Simulation summary

Q: What does SevenNet-0+D3(BJ) (machine-learned potential) give for C₆H₁₄Cl₄CoN₂ in P2₁/c, no. 14?
A: The enthalpy of formation is -0.40 eV/atom.